formula, space group, method, mixing enthalpy with respect to F-43m ZnTe and F-43m PbTe [meV/atom]
Zn3PbTe4, P-43m, TPSS, 87.62